Task: estimate the r2SCAN result for TaAuAl (space group P4/nmm).
Answer: states at the Fermi level 0.44 per eV per atom

Task: estimate the r2SCAN result for Hf2IrGa3 (space group Cm).
Answer: states at the Fermi level 0.45 per eV per atom

Q: What does r2SCAN give for IrZn2 (space group Pnma)?
A: The states at the Fermi level is 0.30 per eV per atom.

Q: What does r2SCAN give for MgRhTe (space group F-43m)?
A: The states at the Fermi level is 0.49 per eV per atom.